Computed values

r2SCAN ΔSCF on r2SCAN+rVV10 geometries predicts that an N atom (in C9H24N3Zr; bonded to 2 C and Zr; one of 3 alike) of the adsorbed product of the step O-H* + Zr(NEtMe)4 → O-Zr(NEtMe)3* + HNEtMe on α-cristobalite SiO2(101) with 4.9 Q³ silanols/nm² (coverage 0.61 per nm²) (remark: not checked against measurements; the product may have lower forms) has a N 1s BE shift (ref. N bonded to 2 C and Zr in TEMAZ gas) of 0.26 eV, an initial-state part of the N 1s shift (relative to N bonded to 2 C and Zr in gaseous Zr(NEtMe)4) of 0.71 eV and a final-state (screening) part of the N 1s shift (relative to N bonded to 2 C and Zr in gaseous Zr(NEtMe)4) of -0.45 eV.